Computed values

zinc-blende ZnSe [F-43m], Ti on Zn's site, in its lowest form at each charge; HSE06 hybrid DFT (remark: not checked against measurements); formation energy change ΔE_form at the VBM for defect charge +1 and a -1.5% hydrostatic change in cell volume: 55 meV; formation energy change ΔE_form at the VBM for defect charge +1 and a +1.5% hydrostatic change in cell volume: -53 meV; formation energy shift for q = +1 at EF = EV under -2% in-plane biaxial strain on (001), energetically preferred orientation: 90 meV; formation energy shift for q = +1 at EF = EV under +2% in-plane biaxial strain on (001), energetically preferred orientation: 17 meV; ΔE_form (-1% strain, uniaxial stress ∥ [110], q = +1, EF at VBM, most stable orientation): 53 meV; ΔE_form (+1% strain, uniaxial stress ∥ [110], q = +1, EF at VBM, most stable orientation): 6 meV
gaseous TeCl(NEt2), name: chloro(diethylamido)tellurium; binary-encounter-Bethe (BEB) theory on G0W0 levels//ωB97X-D3(BJ) (remark: not checked against measurements); total electron-impact ionization cross section at 70 eV: 23.2 Å²; total electron-impact ionization cross section at 100 eV: 22.1 Å²; total electron-impact ionization cross section at 200 eV: 17.0 Å²; total electron-impact ionization cross section at 500 eV: 9.71 Å²; total electron-impact ionization cross section at 1000 eV: 5.82 Å²
t-Hf0.5Zr0.5O2:Lu (P42/nmc) with 6.25% Lu on the cation sublattice and 1.56% charge-compensating V_O on the O sublattice, film constrained in plane to the (111) net of the polar phase, biaxially strained by -2%, own lowest-energy orientation, alloy modeled by one Hf15Zr15Lu2O63 SQS; DFT-LDA (remark: the same calculation in r2SCAN+rVV10 missed its lab check; the tetragonal cell is distorted, and is tetragonal only on average); energy relative to the polar orthorhombic Pca2_1 film: -10.1 meV per formula unit
α-cristobalite SiO2(101) slab bearing 4.9 single silanols (≡Si-OH) per square nanometer of surface, band of the Hf-Cl stretch of Cl bonded to Hf (one mode per cell) at the reacting site after the step O-HfCl3* + H2 → O-HfHCl2* + HCl (earlier: HfCl4 binds at O-H and loses Cl as HCl), 1.6 nm² per periodic cell; HSE06-D3(BJ) (remark: the product may have lower forms); mean internuclear distance r of the bonds taking part in the stretch: 2.314 Å